With rev-vdW-DF2, we obtain for the reaction SiH2I2* → SiHI2* + H* on Si-terminated IrSi(011) (axes b < a < c) precovered with 2.5 CH2CHCH2 per nm² (slab cell with a surface area of 1.57 nm²) a Si–H distance in the transition state, breaking bond of 1.65 angstrom, a ν_imag of the transition state (magnitude, slab frozen) of 35 cm-1, a Bader charge on the adsorbate in the transition state (net) of -0.02 e and a ZPE correction to the forward barrier of -0.05 eV.

With r2SCAN+rVV10, we obtain for the reaction Si-H + CH3OH → Si-OCH3 + H2 of one molecule with one Si-H bond in amorphous hydrogenated silicon carbide (a-SiC:H) containing 42 at.% hydrogen (Si₄₀C₄₄H₆₀ model) (at one 1.5 Å bond picked for a low transition state and for a low product, with the attacked Si bonded to 1 H and 3 C, and the leaving H to 1 Si, at the transition state) (remark: the glass is a bond-switching model) a Bader charge on the attacked Si atom of 2.76 e, a Bader charge q(H) of the leaving atom of -0.54 e, a Bader charge of the molecule-derived O of -1.26 e and a net atomic charge of the transferred H from Bader analysis of 0.47 e.

Calculations on the reaction Al(hfac)(CH3)* → Al(hfac)* + CH3* on Al/Cu-terminated θ-CuAl2(101) (hfac: hexafluoroacetylacetonate) with rev-vdW-DF2 (remark: this method missed its lab check) yield a transition-state energy relative to the adsorbed reactant of 0.89 eV.

Calculations on the Mg_Si–P_Si pair in 4H-SiC (space group #186) (4H polytype, charge +1, spin 1, on the quasi-cubic site of Si and the quasi-cubic site of Si, about C1 symmetry, nucleus: Si with 4 C at 1.85 to 1.88 Å, 1.85 Å from the atom with the most spin) with DD-PBE0 on HSE06 geometries (remark: the isotropic part lacks core polarization) yield an isotropic hyperfine constant a(²⁹Si) of 14.2 MHz and a ²⁹Si dipolar hyperfine coupling T (A∥ = a_iso + 2T) of -0.49 MHz.

Calculations on an O atom (bonded to 1 In, 2 Ga and 1 Zn; 2.73 Å from the defect) at an O vacancy holding one H (charge +1; as H on metal; the missing O was bonded to 2 In, 1 Ga and 1 Zn; nearest metals Ga at 1.7 Å, In at 2.2 Å, In at 2.3 Å, Zn at 2.7 Å and Ga at 3.2 Å) in amorphous In-Ga-Zn oxide (In:Ga:Zn = 3:1:1) with r2SCAN (remark: not checked against measurements; a learned potential made the glass; includes a lasting rearrangement of the glass; without the cell's charged background, about 0.2 eV higher per unit of positive charge; with the core hole its sign may differ) yield a ΔEB(O 1s, initial state) with respect to the pristine-film O average of 0.15 eV and a ΔEB(O 1s, initial state) with respect to the same site in the defect-free cell of -0.06 eV.

Calculations on H2 adsorbed on Al/Rh-terminated RhAl(110) precovered with 15.8 Al per nm² (1.01 nm² cell) with optB88-vdW//rev-vdW-DF2 (remark: the same calculation in rev-vdW-DF2 missed its lab check on clean surfaces; it may split as it lands; it binds differently on the clean surface) yield a change in adsorbate binding energy from the clean surface (positive = weakened, negative = strengthened) of 0.35 eV.

With harmonic transition-state theory on RPBE//rev-vdW-DF2, we obtain for the reaction Mo(N(CH3)2)4* → Mo(N(CH3)2)3* + N(CH3)2* on Mo(110) precovered with 14.3 Al per nm² (1.75 nm² cell) (remark: the path may rise further; only an estimate, as no saddle converged; may be too fast, as any rise to the separated fragments isn't counted) a log10 of the forward rate constant in s⁻¹ at 200 °C of 0.3, a log10 of the forward rate constant in s⁻¹ at 300 °C of 2.4, a log10 of the forward rate constant in s⁻¹ at 400 °C of 3.9 and a log₁₀ of the surface reaction probability per collision from the gas phase at 300 °C of -14.0.

Calculations on an ordered monolayer of the alcohol C8H18O (R-OH → RO* + H*, R = octyl, H* on a surface anion) on pristine AlN(101̄0) with rev-vdW-DF2 (remark: not checked against measurements; a small difference, which magnifies errors) yield a reaction energy ΔEr per molecule inserted into the monolayer (from 2.59 to 3.24 molecules/nm², negative if downhill) of -3.9 eV and a reaction energy ΔEr per molecule inserted into the monolayer (from 3.24 to 4.32 molecules/nm², negative if downhill) of -3.6 eV.

Calculations on the F_O–V_Be pair in wurtzite BeO (most stable configuration of each charge state) with HSE06 (remark: the spin is unsure; not checked against measurements) yield a relaxation volume for q = +1, EF at the VBM of 2.8 Å^3, an Ω_rel for q = +1 with EF at the conduction-band minimum of 10.8 Å^3, a formation energy shift per percent of tensile biaxial (001) strain, q = +1, at EF = EV of -19 meV/%, a minimum ∂E_form/∂ε over orientations, uniaxial tension along [100] with lateral relaxation, charge state +1, Fermi level at Ev of -17 meV/% and an upper limit over orientations of the formation energy vs. tensile strain slope, uniaxial stress along [100], charge +1, Fermi energy at the valence band edge of 13 meV/%.

Calculations on an O atom (bonded to 3 Co of the surface) of the adsorbed product of the step OMe* → O* + CH3* (earlier: OMe is adsorbed alone) on bare Co(0001) (coverage 1.19 per nm²) with RPBE ΔSCF on r2SCAN+rVV10 geometries (remark: the product may have lower forms) yield an O 1s binding energy (referenced to the Fermi level, calibrated to one measured line) of 529.42 eV.

Calculations on a shorted capacitor of polar (Pca21) Hf0.5Zr0.5O2 (001) between RuAl(110) electrodes (8 cation planes thick, ordered alloy, CsCl-type RuAl strained to fit the film, abrupt single-domain model, polarization counted from cubic fluorite, with 1 O added for each outermost cation at its top interface, polarized toward the top interface, planes counted from the interface that the polarization points away from) with r2SCAN+rVV10 (remark: not checked against measurements) yield a g(EF) for cation layer 7 of 0.0030 per eV per cation and a g(EF) for cation layer 8 of 0.041 per eV per cation.

With r2SCAN on HSE06 geometries, we obtain for the Mn_Ga–Sc_Ga pair in wurtzite GaN (charge 0, spin 2, about Cs symmetry, nucleus: Ga with 4 N at 1.94 to 1.95 Å, 3.13 Å from the atom with the most spin, mean of 2 alike) a ⁶⁹Ga quadrupolar coupling constant CQ of -2.69 MHz and a local spin population from Voronoi analysis of 0.011 electrons.